Simulation summary

AlAuHg₂Se₄ (I-42m) by r2SCAN+rVV10 => formation enthalpy -0.38 eV per atom
Zn2Ga3Sn (Cmcm) by r²SCAN => formation enthalpy 0.13 eV per atom
Na₂N₈H₂₇P₃ (P2₁/m) by r2SCAN+rVV10 => formation enthalpy -0.36 eV per atom
NdCu6O8Cl (Fm-3m) by r²SCAN => formation enthalpy -1.21 eV per atom
Zn₄TiHf₅ (P4/mmm) by r²SCAN => formation enthalpy -0.18 eV per atom
KGe₂Cl₆ (C2/m) by r2SCAN+rVV10 => formation enthalpy -1.24 eV per atom
InSI (P2₁/c) by r2SCAN+rVV10 => formation enthalpy -0.68 eV per atom
OsMnLiO₆ (C2) by r²SCAN => formation enthalpy -1.49 eV per atom
PtNaAtO₆ (P312) by r²SCAN => formation enthalpy -0.66 eV per atom
LiUVO6 (P-1) by r²SCAN => formation enthalpy -2.87 eV per atom
Pb₄BaK₂ (C2/c) by r²SCAN => formation enthalpy -0.47 eV per atom
PuNa₂Br₆ (Pnnm) by r2SCAN+U => formation enthalpy -1.70 eV per atom